First-principles data

According to PET-OMat-S+D3(BJ) (machine-learned potential), hexagonal CoHfYAs2 (10-10) (P63mc) (10.4 Å slab) has a surface energy of 2.2 J m-2.
According to optB88-vdW, trigonal MoWSi2C4 (11-20) (P3m1) (7.7 Å slab) has an electron affinity of 4.7 eV.